Task: estimate the PBEsol ΔSCF on r2SCAN+rVV10 geometries result for a surface Ge atom (bonded to 3 Ge, and to Zr of the adsorbate; 0.2 Å above the adsorbate-free surface's top heavy atom) beside the adsorbed product of the step Ge-H* + Zr(NMe2)4 → Ge-Zr(NMe2)3* + HNMe2 on germanium (100) surface in the 2×1 reconstruction with one hydrogen atom bonded to each dimer atom (surface coverage 0.78 nm⁻²) (remark: its lab check passed, but had no case like this; a 3p hole stands in for the 3d one; the product may have lower forms).
Answer: core-level Ge 3d5/2 binding energy (from the vacuum level of the adsorbate-free surface, calibrated to one measured line) 33.35 eV and core-level Ge 3d5/2 binding-energy shift (relative to the substrate's own line) -0.35 eV

Q: What does HSE06 ΔSCF on r2SCAN+rVV10 geometries give for a Ge atom (in GeH3; bonded to 3 H, and to N of the surface) of reacted GeH4 (split into GeH3 (on N) and H (on Al)) on bare AlN (10-10) substrate (surface coverage 1.08 nm⁻²) (remark: its lab check passed, but had no case like this; a 3p hole stands in for the 3d one; other products may be lower)?
A: The core-level Ge 3d5/2 binding energy (from the vacuum level of the adsorbate-free surface, calibrated to one measured line) is 36.16 eV.